First-principles data

| formula | space group | case | functional | result |
|---|---|---|---|---|
| Ba2 H5 Ni1 | P4/nmm, No. 129 | double counting: fixed, bands: pbesol, kelvin: 600 | PBEsol+DMFT at 600 K with a fixed double counting | DMFT magnetic-ion character of the band-edge states (lesser of the two edge values, 0 if there is no gap or a broad band defines it) 0.00 % |
| Li3SbO4 (lithium orthoantimonate) | P2/c, No. 13 | - | diffusion Monte Carlo on cohesion (with LDA's fixed nodes) | DMC atomization energy per atom 4.41 eV atom⁻¹ |